First-principles data

At the HSE06 level, K on Ga's site in wurtzite GaN in P63mc (charge 0, spin 1, about Cs symmetry, nucleus: N with 3 Ga at 1.94 to 1.96 Å and 1 K at 2.35 Å, with the most spin, mean of 2 alike) shows a ¹⁴N Fermi contact hyperfine constant of 15.6 MHz, a nitrogen-14 anisotropic hyperfine parameter (A∥ − a)/2 of 19.7 MHz, an e²Qq/h (¹⁴N) of 4.06 MHz, an electric field gradient asymmetry parameter of 0.04, a Voronoi spin population of the atom of 0.834 electrons and a s-projected spin magnetization within the atom's PAW sphere of 0.022 electrons. According to PBEsol on HSE06 geometries, Ge on Al's site next to interstitial N in wurtzite AlN in P63mc (charge -1, spin 1/2, about Cs symmetry, nucleus: N with 3 Al at 1.83 to 1.91 Å and 1 Ge at 2.03 Å, 2.03 Å from the atom with the most spin) (remark: this charge is never the stable one) has a ¹⁴N Fermi contact hyperfine constant of 38.5 MHz, a nitrogen-14 anisotropic hyperfine parameter (A∥ − a)/2 of 6.52 MHz, an e²Qq/h (¹⁴N) of 1.67 MHz and a Voronoi spin population of the atom of 0.136 electrons. According to DD-PBE0 on HSE06 geometries, Si on B's site next to a vacancy of B in BN in F-43m (charge -1, spin 1/2, about Cs symmetry, nucleus: N with 2 B at 1.47 Å and 1 Si at 1.62 Å, 2.64 Å from the atom with the most spin) has a ¹⁴N Fermi contact hyperfine constant of 5.17 MHz, a nitrogen-14 anisotropic hyperfine parameter (A∥ − a)/2 of 1.89 MHz, an e²Qq/h (¹⁴N) of -2.50 MHz and a Voronoi spin population of the atom of 0.031 electrons. According to HSE06, an Al–Hf defect pair (Al_Si–Hf_Si) in β-Si3N4 in P6_3/m (charge 0, spin 1/2, about Cs symmetry, nucleus: N with 1 Si at 1.72 Å, 1 Al at 1.86 Å and 1 Hf at 2.02 Å, with the most spin) has a ¹⁴N Fermi contact hyperfine constant of 20.0 MHz, a nitrogen-14 anisotropic hyperfine parameter (A∥ − a)/2 of 33.3 MHz, an e²Qq/h (¹⁴N) of 5.02 MHz, an electric field gradient asymmetry parameter of 0.43, a Voronoi spin population of the atom of 0.690 electrons and a s-projected spin magnetization within the atom's PAW sphere of 0.016 electrons. According to r2SCAN on HSE06 geometries, a N–N defect pair (N_O–N_O) in tetragonal rutile SnO2 (charge 0, spin 1, about C2h symmetry, nucleus: N with 3 Sn at 2.10 to 2.11 Å, part of the defect and with the most spin, mean of 2 alike) (remark: in a test radical the isotropic part was over 25% off the all-electron value) has a ¹⁴N Fermi contact hyperfine constant of 29.1 MHz and a nitrogen-14 anisotropic hyperfine parameter (A∥ − a)/2 of 20.7 MHz. According to DD-PBE0 on HSE06 geometries, N on O's site next to Na on Mg's site in MgO in Fm-3m (charge 0, spin 1, about C2v symmetry, nucleus: N with 5 Mg at 2.19 to 2.22 Å and 1 Na at 2.24 Å, part of the defect and with the most spin) has a ¹⁴N Fermi contact hyperfine constant of 10.3 MHz, a nitrogen-14 anisotropic hyperfine parameter (A∥ − a)/2 of -20.0 MHz, an e²Qq/h (¹⁴N) of -7.55 MHz and a Voronoi spin population of the atom of 1.629 electrons.